According to DD-r²SCANH with spin-orbit coupling, Be1 Hg1 Se2 (#122) has a computed band gap of 1.99 eV. At the r²SCAN+rVV10 level, a neutral missing Cd atom in Cd6 S1 Te5 (#157) (Cd-rich chemical potentials) shows a defect formation energy of 2.73 eV. At the DFT (r2SCAN) level, the (110) surface plane of Os2 Sc1 V1 (#225) shows a surface energy of 2.67 J/m2. At the r²SCAN, harmonic level, Bi2 La4 Mg1 O4 (#139) shows a lowest optical phonon at Γ (negative if imaginary) by r2SCAN of 32 cm⁻¹, a highest phonon at Γ without the LO shift by r2SCAN of 495 cm⁻¹, a lowest phonon among the waves that double the cell (negative if imaginary) by r2SCAN of -31 cm⁻¹, a most imaginary phonon (negative, or 0 if there is none) by r2SCAN of -31 cm⁻¹ and a top of the phonon spectrum by r2SCAN of 523 cm⁻¹.